DFT results

1. AmCrSr2O6 (space group P21/c): r²SCAN+U site-resolved magnetic moment (Cr) 2.33 μB, site-resolved magnetic moment (Am) 4.08 μB